Simulation summary

gaseous W(CO)4, name: tetracarbonyltungsten by CCSD(T)//ωB97X-D3(BJ) => electron affinity E(optimized neutral) − E(optimized anion) 1.97 eV
dissociation of adsorbed H2O2 into 2 adsorbed OH on Rh(111) at a Cl precoverage of 6.0 nm⁻², surface cell area 1.01 nm² by optB88-vdW//rev-vdW-DF2 (remark: the same calculation in rev-vdW-DF2 missed its lab check on clean surfaces' barriers; an adsorbed state may be short-lived; the saddle has no imaginary mode on a rigid slab; the saddle is mainly another motion than the bond's breaking) => intrinsic activation energy of the surface step, from the adsorbed reactant 0.08 eV
clean Au(111), ordered monolayer of the sulfonic acid C12H26O3S (R-SO3H → RSO3* + ½ H2, R = dodecyl) by BEEF-vdW on rev-vdW-DF2 geometries (remark: this kind of calculation missed its lab check; without the herringbone reconstruction) => grafting density σ with minimum energy per molecule (σ = 3.43, 3.92 or 4.58) 3.43 molecules/nm²
CH3CH(CH3)OH* → CH3CH(CH2)OH* + H* on Mo(110) already carrying 10.7 × 10¹⁴ CO/cm², surface cell area 1.12 nm² by harmonic transition-state theory on RPBE//rev-vdW-DF2 (remark: may be too fast, as any rise to the separated fragments isn't counted) => log10 of the reactive sticking coefficient at 300 °C, neglecting site blocking by the layer -32.4
the reaction Hf(CH3OH)(MeCp)2(NH2)* → Hf(MeCp)2(NH2)* + CH3OH* on Hf/N-terminated HfN(100) by rev-vdW-DF2 => length of the breaking Hf-O bond in the transition state 3.39 Å, magnitude of the imaginary vibrational wavenumber at the saddle point, slab kept rigid 68 cm^-1, net QTAIM charge on the adsorbate in the transition state -0.64 e, ΔZPE‡ (forward) -0.04 eV
hydrogen-doped rutile GeO2 (P42/mnm), 1.04% O-site substitution, 7.5×10²⁰ cm⁻³, periodically doped with neutral impurities, r2SCAN cell parameters from before doping, excluding SOC by LAK on r2SCAN geometries (remark: the same calculation in HSE06 missed its lab check; the mass is rough, as the band is strongly mixed) => optical effective mass of the conduction electrons 0.621 m0, unscreened Drude plasma energy 1.29 eV
ZnInGaO4 in R3m, no. 160, zinc-site platinum (Pt_Zn), ordered structure, charge state +2, 2 unpaired electrons, free-carrier scattering neglected, defect concentration 1 × 10²⁰ cm⁻³ by r2SCAN + T-matrix and Boltzmann transport (remark: this method missed its lab check on dopants that give free carriers; the defect's scattering is probably a little low; leaves out scattering by the defect's spin or reorientation; the real, disordered material conducts heat much less well) => mean phonon-defect scattering rate τ⁻¹ at 0.5 THz from the force-constant perturbation VK alone 0.29 ns⁻¹, mean phonon-defect scattering rate τ⁻¹ at 1 THz from the force-constant perturbation VK alone 9.8 ns⁻¹, mean phonon-defect scattering rate τ⁻¹ at 1.5 THz from the force-constant perturbation VK alone 280 ns⁻¹
bare TiN(100) surface, F atom (bonded to Ti of the surface) of the adsorbed product of the step WF6 → WF5* + F*, surface concentration Γ = 0.86 nm⁻² by PBEsol ΔSCF on r2SCAN+rVV10 geometries (remark: not checked against measurements; the program warned about the relaxation's electronic state; the product may have lower forms) => ΔBE(F 1s) vs. F bonded to W in WF6(g) (adsorbate-free surface work function Φ added) -6.54 eV
the reaction CH2OH* → CH2* + OH* on Al-terminated NiAl(100) by optB88-vdW//rev-vdW-DF2 (remark: the same calculation in rev-vdW-DF2 missed its lab check) => intrinsic activation energy of the surface step, from the adsorbed reactant 0.45 eV
β-Ga2O3, gallium-site hafnium neighboring oxygen-site nitrogen (Hf_Ga–N_O), most stable geometry for each charge state by DD-r2SCAN (remark: the pair may not be bound; not checked against measurements) => relaxation volume ΔV_rel of the +1 charge state, Fermi energy at the valence band edge 10.3 Å³, charge-state +1 relaxation volume, Fermi level pinned to the conduction band edge 17.5 Å³
4H-SiC in P63mc, no. 186, silicon-on-carbon antisite neighboring interstitial carbon (Si_C–C_i), 4H polytype, charge +1, spin 1/2, on the quasi-cubic site of C, about Cs symmetry, nucleus: Si with 1 C at 1.90 Å and 4 Si at 2.18 to 2.33 Å, part of the defect, 1.9 Å from the atom with the most spin by PBEsol on HSE06 geometries (remark: this charge is never the stable one) => ∫(ρ↑ − ρ↓) dV over the atom's Voronoi cell 0.046 electrons
clean Cu(100), Si atom (in C6H16NSi; bonded to 2 H and N, and to 4 Cu of the surface) of reacted SiH3(NiPr2) (split into C6H16NSi (on Cu) and H (on Cu)), surface concentration Γ = 0.99 nm⁻² by PBEsol ΔSCF on r2SCAN+rVV10 geometries (remark: not checked against measurements; other products may be lower) => ΔBE(Si 2p3/2) vs. Si bonded to 3 H and N in SiH3(NiPr2)(g) (adsorbate-free surface work function added) -1.52 eV
monoclinic ZrO2 in P21/c, no. 14, zirconium-site strontium neighboring zirconium-site titanium (Sr_Zr–Ti_Zr), most stable geometry for each charge state by r²SCAN (remark: the pair may not be bound; not checked against measurements) => E(2-/3-) - E_VBM 3.91 eV, pressure dependence of the (-2/-3) level above EV, d(ET − EV)/dP 20 meV/GPa, pressure coefficient of the energy separation from the (-2/-3) level up to the CBM -19 meV/GPa
wurtzite GaN in P63mc, no. 186, gallium-site boron neighboring gallium-site iron (B_Ga–Fe_Ga), charge 0, spin 5/2, about C1 symmetry, nucleus: Ga with 4 N at 1.94 to 1.95 Å, 3.22 Å from the atom with the most spin by r2SCAN on HSE06 geometries (remark: the sign means little, as η is near 1) => ⁶⁹Ga quadrupolar coupling constant CQ -1.81 MHz
clean W(110), Si atom (in SiH; bonded to H, and to 3 W of the surface) of the adsorbed product of the step SiH3(NiPr2) → SiH3* + NiPr2*, surface concentration Γ = 0.88 nm⁻² by RPBE ΔSCF on r2SCAN+rVV10 geometries (remark: its lab check passed, but had no case like this; the product may have lower forms) => BE(Si 2p3/2) relative to the Fermi edge with single-line experimental calibration 99.77 eV
amorphous InGaZnO_x (In/Ga/Zn molar ratio 3/2/1), O atom (bonded to 2 In and 1 Ga at 1.82 to 2.10 Å), melt-quench model no. 7, without defects by r2SCAN with semicore states (remark: such values missed their lab check; a learned potential made the glass) => ¹⁷O QCC (C_Q) 5.06 MHz
dissociation of adsorbed AlI3 into AlI2* and I* on the Al/Sc-terminated (111) surface of Al3Sc at a Cp precoverage of 3.0 nm⁻², surface cell area 2.03 nm² by rev-vdW-DF2 (remark: may include a further rebuilding of the surface) => length of the breaking Al-I bond in the transition state 3.99 Å, magnitude of the imaginary vibrational wavenumber at the saddle point, slab kept rigid 17 cm^-1, net QTAIM charge on the adsorbate in the transition state 0.05 e, ΔZPE‡ (forward) -0.01 eV
α-Ga2O3 (R-3c) with Sb on 6.25% of the Ga sites (2.6×10²¹ cm⁻³), periodic array of neutral dopants, at the undoped r2SCAN lattice, no spin-orbit coupling by LAK on r2SCAN geometries (remark: not checked against measurements) => doping-induced valence band edge shift (aligned at the host cores) -0.047 eV, spectral weight retained by the valence band edge 94 %, Sb contribution to the valence band maximum 0.7 %
pristine anatase TiO2(101), Si atom (bonded to 3 C and Cl) of intact adsorbed SiMe3Cl, surface concentration Γ = 0.86 nm⁻² by r2SCAN ΔSCF on r2SCAN+rVV10 geometries (remark: its lab check passed, but had no case like this; at best metastable, as a reacted form is lower) => Si 2p3/2 binding energy (referenced to the vacuum level of the adsorbate-free surface, calibrated to one measured line) 106.80 eV
bare β-Si3N4(0001), reaction Ti(NMe2)3* → Ti(NMe2)2* + NMe2* (further dissociation; following Ti(NMe2)4 → Ti(NMe2)3* + NMe2*; the grafted Ti is bonded to three N of the surface), 1.50 nm² supercell by r2SCAN+rVV10 (remark: the saddle may be that of another motion) => saddle-point distance R(Ti···N) of the bond broken in the reaction 2.94 Å
gaseous GaBr3(CO), name: tribromo(carbonyl)gallium by binary-encounter-Bethe (BEB) theory on G0W0 levels//ωB97X-D3(BJ) (remark: not checked against measurements) => total electron impact ionisation cross-section at 100 eV 17.0 Å², total electron impact ionisation cross-section at 200 eV 13.3 Å², total electron impact ionisation cross-section at 500 eV 7.91 Å², total electron impact ionisation cross-section at 1000 eV 4.86 Å²
(110)-cut slab of B1-ZnO (Fm-3m) with 10 cationic layers and vacuum on both sides, 2×2 supercell, 3 H2O adsorbed on each surface per 51 Å² cell by PBEsol on r2SCAN+rVV10 geometries (remark: not checked against measurements; sensitive to the arrangement of H) => absolute vacuum-level difference between the two surfaces 0.00 eV
intermediate in the aqueous oxidation of the Si-Si bond of SiH(OSiH3)(SiH3)-SiH3 (a cluster model of silicon's native oxide) by peracetic acid with HF, 3 further explicit waters, etchant at 1 mol/L, its parts already together, multistep oxidation; at this point: adduct by ωB97M-V/SMD//B3LYP-D4 => Si-Si Wiberg bond order (bond to the leaving group) 0.90, partial charge on the central Si from IAO population analysis 0.77 e, charge of the departing Si atom in the intrinsic atomic orbital basis 0.33 e
(0001)-oriented α-Al2O3 with a hydroxylated surface (15.3 bridging OH sites/nm²), band of the bend of OH bonded to two Al (the 2nd highest in wavenumber of 3 such; 2 modes per cell) at the reacting site before the step O-H* + SiPh(OMe)3 → O-SiPh(OMe)2* + MeOH, cell area 1.4 nm² by r2SCAN+rVV10 (remark: such values missed their lab check in r2SCAN+rVV10; less sure, as it couples to atoms that were held) => min. harmonic freq. in the band 806 cm^-1, harmonic vibrational frequency of the band's highest mode 818 cm^-1
monoclinic HfO2 in P21/c, Al on Hf's site next to Ti on Hf's site, charge 0, spin 1/2, about C1 symmetry, nucleus: O with 3 Hf at 2.02 to 2.16 Å, 2.97 Å from the atom with the most spin by r2SCAN on HSE06 geometries (remark: a lower, rearranged state exists; in a test radical the isotropic part was over 25% off the all-electron value) => ¹⁷O Fermi contact term -4.44 MHz, anisotropic ¹⁷O hyperfine coupling constant b (A∥ = a + 2b) -4.72 MHz
heavily doped AlP (F-43m) with 3.12% substitution of Al by Sn ([Sn] = 7.6×10²⁰ cm⁻³), periodically doped with neutral impurities, r2SCAN cell parameters from before doping, excluding SOC by r²SCAN (remark: not checked against measurements) => doping-induced valence band edge shift (aligned at the host cores) -0.041 eV, spectral weight retained by the valence band edge 99 %, Sn contribution to the valence band maximum 0.8 %, EC(doped) − EC(undoped) with the host cores aligned -0.058 eV, remaining spectral weight at the bottom of the conduction band 99 %, Sn contribution to the conduction band minimum 5.1 %
the reaction Ir(cod)(Cp)* → Ir(cyclo[CCHCHCHCH])(cod)* + H* on Ir(211) precovered with 7.7 NH per nm², 1.82 nm² cell, cod: 1,5-cyclooctadiene by RPBE//rev-vdW-DF2 (remark: the clean surface was searched harder than the layer; the clean surface's value is doubtful; it binds differently on the clean surface; the top lies below the separated reactants or products) => difference in gas-referenced transition-state energy between the covered and clean surfaces (covered − clean) 1.72 eV
amorphous In-Ga-Zn oxide (In:Ga:Zn = 2:3:1), In atom (bonded to 4 O and 1 H; to 4 O without the defect; 2.02 Å from the defect) at interstitial H (charge -1; as H on metal; nearest metals In at 2.0 Å, In at 2.0 Å, Ga at 2.6 Å, Zn at 3.2 Å and In at 3.3 Å) by LAK on r2SCAN geometries (remark: such values missed their lab check, which had only other elements; a learned potential made the glass; usually not the lowest form at this charge) => nuclear quadrupole interaction constant C_Q(¹¹⁵In) -267 MHz
amorphous InGaZnO_x (In/Ga/Zn molar ratio 2/1/2), O atom (neighbours Ga at 1.82 Å (which has 4 O), Ga at 1.87 Å (4 O), Zn at 2.01 Å (5 O)), pristine, quenched model 5, 1 eV broadening, energies calibrated against the measured ZnO peak by r2SCAN with half a core hole (remark: not checked against measurements; a learned potential made the glass) => O K-edge σ_abs at peak 1 of 2 1.41 Mb, absolute height of the 2nd of 2 peaks in the oxygen K-edge absorption spectrum 0.53 Mb
α-cristobalite SiO2(101) with a single-silanol surface concentration of 4.9 × 10¹⁴ cm⁻², reaction O-AlEt(OH)* + H2O → O-Al(OH)2* + C2H6 (co-reactant's ligand exchange; following O-H* + AlEt3 → O-AlEt2* + C2H6 and then O-AlEt2* + H2O → O-AlEt(OH)* + C2H6; the grafted Al is bonded to one O and one OH of the surface), 1.63 nm² supercell by RPBE//r2SCAN+rVV10 (remark: not checked against measurements) => overall reaction energy ΔE (isolated reactants → isolated products) -1.58 eV, net energy change for adsorption plus surface reaction, starting from separated reactants and excluding product desorption -1.41 eV, ΔE_des (gaseous product) -0.17 eV
amorphous In-Ga-O with In:Ga = 1:1, O atom (neighbours In at 2.04 Å (which has 6 O), In at 2.08 Å (7 O), In at 2.10 Å (3 O); 2.97 Å from the defect) at an O vacancy with one H 2.5 Å away (charge -1; as H on metal; the missing O was bonded to 3 In; the metals nearest to the vacant site are In at 1.6 Å, In at 1.9 Å, In at 2.2 Å, Ga at 3.2 Å and In at 3.5 Å) by LAK ΔSCF on r2SCAN geometries (remark: not checked against measurements; a learned potential made the glass; metals trap two of the electrons, and in HSE06 such forms are almost never as stable as charge +1; without the cell's charged background, about 0.2 eV higher per unit of positive charge) => oxygen 1s core-level binding energy minus its mean value in the film without defects -0.73 eV
amorphous InGaZnO_x (In/Ga/Zn molar ratio 2/1/3), hydroxyl's O at interstitial H (charge +1) by r2SCAN ΔSCF (remark: a learned potential made the glass; without the cell's charged background, about 0.2 eV higher per unit of positive charge; some sites include a lasting rearrangement of the glass) => mean O 1s binding-energy shift of the 5 sites coordinated by 1 In and 2 Zn, referenced to the mean for O in the defect-free film 1.26 eV, average O 1s chemical shift for oxygen bonded to 3 Zn (5 sites, relative to the mean oxygen binding energy in the defect-free film) 1.61 eV